| Formula | Space group | Theory | Superconducting transition temperature from anisotropic Eliashberg theory with the r2SCAN functional [K] | measured |
|---|---|---|---|---|
| Pd<sub>5</sub>Te | No. 12 | anisotropic Eliashberg theory in r²SCAN | 0.0 | Pd5Te (phase not stated): superconducting temperature = 0.4 K |
| NiCo2S4 | Fd-3m | anisotropic Eliashberg theory in r²SCAN | 0.1 | - |
| MgPd<sub>2</sub> | No. 62 | anisotropic Eliashberg theory in r²SCAN | 0.0 | - |
| Sc<sub>2</sub>TiN<sub>3</sub> | No. 139 | anisotropic Eliashberg theory in r²SCAN | 10.6 | - |
| Nb2Mn | I4/mmm | anisotropic Eliashberg theory in r²SCAN | 0.0 | - |
| Ni<sub>2</sub>RhIn<sub>3</sub> | No. 65 | anisotropic Eliashberg theory in r²SCAN | 0.0 | - |
| Pr<sub>2</sub>IrPt<sub>3</sub> | No. 166 | anisotropic Eliashberg theory in r²SCAN | 3.1 | - |
| V<sub>3</sub>B<sub>4</sub> | No. 71 | anisotropic Eliashberg theory in r²SCAN | 0.0 | - |
| MoRh<sub>8</sub> | No. 187 | anisotropic Eliashberg theory in r²SCAN | 1.0 | - |
| Nb<sub>2</sub>W<sub>3</sub>Mo<sub>4</sub> | No. 164 | anisotropic Eliashberg theory in r²SCAN | 0.0 | - |